First-principles data

MnGeO3 (R-3), on the lattice of MnSnO3 by DFT-PBEsol → calculated smallest direct gap 0.464 eV